## ordered Hf0.25Ti0.25Zr0.5O2 (I-42m, tetragonal), -1.5% axial strain in the [001] direction
PET-OMat-S (machine-learned potential) results
elastic strain energy: 2.040 meV per atom
σ_uniaxial (tensile > 0): -4.009 GPa